compound & space group & system & method & remark & result \\
\hline
bulk crystalline LaCl$_{3}$ & P63/m & etch reaction LaCl3(s) + 3 NH3(g) → La(NH2)3(g) + 3 HCl(g) & rev-vdW-DF2//r2SCAN+rVV10 & only r2SCAN+rVV10 has a lab check's verdict & overall reaction energy, normalized per atom removed 7.52 eV \\
bare (111) slab of bixbyite-phase In$_{2}$O$_{3}$ & - & O atom (bonded to C, and to In of the surface; accepting an H bond from O) of intact adsorbed acetylacetone (enol), θ = 0.56 nm⁻² & HSE06 ΔSCF on r2SCAN+rVV10 geometries & not checked against measurements; at best metastable, as a reacted form is lower & ΔBE(O 1s) relative to gas-phase acacH (O bonded to C) -1.04 eV \\
gas-phase reaction SiH$_{2}$INH$_{2}$ + NH$_{3}$ → SiH$_{2}$(NH$_{2}$)$_{2}$ + HI & - & - & transition-state theory with Eckart tunneling on CCSD(T)//ωB97X-D3(BJ) & the same calculation in ωB97M-V missed its lab check on rates; a lower saddle may exist; its basis overbinds saddles with such heavy atoms, so the barrier is probably too low & log10 k at 100 °C (high-pressure limit, k in cm³ molecule⁻¹ s⁻¹) -19.9; log10 k at 200 °C (high-pressure limit, k in cm³ molecule⁻¹ s⁻¹) -18.6; log10 k at 300 °C (high-pressure limit, k in cm³ molecule⁻¹ s⁻¹) -17.7; log10 k at 400 °C (high-pressure limit, k in cm³ molecule⁻¹ s⁻¹) -17.1 \\
bare Al(111) substrate & - & ordered monolayer of the alcohol C10H5F17O (R-OH → RO* + ½ H2, R = 1H,1H,2H,2H-perfluorodecyl), areal density 2.9 nm⁻², 1-molecule supercell & BEEF-vdW on rev-vdW-DF2 geometries & not checked against measurements; a thicker slab binds a little more weakly & reaction energy per molecule relative to the uncoated surface and gas-phase molecules (negative = favorable) -1.69 eV \\
V_Ga near the HfO$_{2}$/GaAs(110) interface & - & GaAs side of interface 2, 7.1 Å in, lower GaAs (110) face against HfO$_{2}$, 4 As first neighbours & DFT (r2SCAN) & one site in one model; the defect moves or rebonds away from this site; the same calculation in HSE06 missed its lab check & defect effective U parameter centered on charge state +2 -0.47 eV; defect effective U parameter centered on charge state +1 0.68 eV; defect effective U parameter centered on charge state 0 -0.33 eV; defect effective U parameter centered on charge state -1 0.22 eV \\
the reaction HCOOH* → COOH* + H* on Ir(111) precovered with 1.9 hfac per nm² & - & 1.61 nm² cell, hfac: hexafluoroacetylacetonate & r2SCAN+rVV10//rev-vdW-DF2 & the same calculation in rev-vdW-DF2 missed its lab check on clean surfaces' barriers; any barrier to entering the layer is left out & saddle-point energy with respect to the gaseous reactant -0.35 eV \\
2H-WS$_{2}$ & P6$_{3}$/mmc & C-for-S substitution neighboring a C-for-S substitution, 2H polytype, at the measured lattice, charge -2, D3h symmetry, atom: one of the defect's two C, with 1 C and 3 W as neighbours & DFT (r2SCAN) & - & Einstein wavenumber ν̃_E in the stiffest direction with the remaining atoms held fixed 718 1/cm; second-highest vibrational wavenumber from the single-atom partial Hessian (all other atoms frozen) 713 1/cm; single-atom vibrational frequency in the softest direction with all other atoms frozen 569 1/cm \\
wurtzite ZnO & P63mc & N on O's site next to interstitial Li, charge 0, Cs symmetry, local vibrational mode: the highest of 6, shared by the defect's Li and N & HSE06 at r2SCAN's lattice & its lab check passed, but had no case like this & harm. freq. 686 1/cm \\
reaction Si3H8* → SiH3SiH2* + SiH3* on Si-terminated IrSi(011) (axes b < a < c) precovered with 8.9 Cl per nm² & - & simulation cell of 1.57 nm² in the surface plane & rev-vdW-DF2 & this method missed its lab check on clean surfaces' barriers; only an estimate, as no saddle converged; it binds differently on the clean surface; the clean surface's value is doubtful & ΔE$_{a}$,app (covered − clean), with gas-phase reference states 2.92 eV \\
a 4-atom Ru cluster on fluorinated α-Al2O3(0001), with 15.3 bridging F per nm² & - & lowest flat-lying form & r2SCAN+rVV10 & its magnetic state differs between methods & closest Ru···Ru contact within the cluster 2.20 Å; shortest interatomic distance to F in the surface 3.38 Å; cluster net charge from Bader analysis 0.10 e; net Hirshfeld spin moment of the cluster 0.0 μB; binding energy of the cluster to the surface, relative to the free cluster in the same frozen geometry (positive if bound) 0.43 eV \\
I-substituted 2H-WS$_{2}$ (P63/mmc, 6.25% of the S sublattice, 2.3×10²¹ dopants/cm³) & - & neutral dopants periodically arranged in the layered bulk, cell fixed to the undoped r2SCAN+rVV10 one, spin-orbit interaction omitted & TASK on r2SCAN+rVV10 geometries & not checked against measurements & E$_{C}$ at 0.25 of K→H minus E$_{CBM}$ (undoped host) 0.022 eV; change on doping in the energy of the conduction valley at 0.25 of the way from K to H relative to the band edge 0.333 eV \\
4H-SiC(0001), with one OH on each top Si atom & - & band of the Si-O stretch of OH bonded to Si (the lower in wavenumber of 2 such; 6 modes per cell) at the reacting site before the step O-H* + Hf(NMe2)4 → O-Hf(NMe2)3* + HNMe2, 1.0 nm² cell & rev-vdW-DF2 & an idealized termination & mean harmonic wavenumber weighted by IR intensity 821 1/cm \\
reaction Co(tmeda)Cl2* + Si(CH3)3* → Co(tmeda)Cl* + SiCl(CH3)3* on Co(0001) & - & tmeda: tetramethylethylenediamine & optB88-vdW//rev-vdW-DF2 & this method puts whole depositions too far uphill; a bond is so stretched that an adsorbate may be little more than its pieces; a pose with a barely broken bond is lower & ΔE$_{rxn}$ (species adsorbed separately) 0.64 eV \\
the reaction HCHO* → CH2* + O* on Ru(0001) precovered with 11.8 F per nm² & - & 1.02 nm² cell & RPBE//rev-vdW-DF2 & the barrier may be far too high, as the path may not begin at the reactant's lowest pose & forward activation barrier from the adsorbed reactant 2.54 eV; reverse activation energy relative to the separately adsorbed products 1.41 eV; saddle-point energy with respect to the gaseous reactant 2.11 eV; ΔE$_{a}$,app (covered − clean), with gas-phase reference states 1.85 eV \\
otherwise H-passivated Ge(001)-2×1 surface & - & reaction Si3H8(g) → Si3H7* + H* (dissociative adsorption) at the two atoms of one dimer (bare Ge and bare Ge), 2.56 nm² slab cell & transition-state theory on rev-vdW-DF2//r2SCAN+rVV10 & r2SCAN+rVV10 missed its lab check on barriers & log₁₀ of the rate of crossing the barrier from the gas, per free site, in s⁻¹, at p = 1 Torr and T = 300 °C -0.3; log₁₀ of the rate of crossing the barrier from the gas, per free site, in s⁻¹, at p = 1 Torr and T = 400 °C -0.2; log₁₀ of the rate of crossing the barrier from the gas, per free site, in s⁻¹, at p = 1 Torr and T = 500 °C -0.1; log10 of the rate constant in s⁻¹ from the adsorbed state at 300 °C 7.4; log10 of the rate constant in s⁻¹ from the adsorbed state at 400 °C 8.1; log10 of the rate constant in s⁻¹ from the adsorbed state at 500 °C 8.6 \\
Ti_Ni substitutional defect at the (111) twin boundary of MnP-type NiSi & - & solute coverage of 0.88 nm⁻² & PBEsol + Landauer transport & the same calculation in r2SCAN missed its lab check on pure metals' clean boundaries; may not be converged & segregation-induced change in GB specific resistance 0.19 fΩ m²; area-specific resistance 1.66 fΩ m²; R̄ 50.7 %; Landauer conductance per unit area 0.3062 ×10¹⁵ S/m² \\